DFT results

1. the reaction Ru(Me-amd)2(CO)2* + O* → Ru(CH3NC(CH3)NCH2)(Me-amd)(CO)2* + OH* on Ru(0001) precovered with 7.5 O per nm², 1.59 nm² cell, Me-amd: N,N'-dimethylacetamidinate: RPBE//rev-vdW-DF2 (remark: the clean surface was searched harder than the layer; the clean surface's cell may differ in width) energy of the transition state less that on the clean surface, both relative to the gas 2.77 eV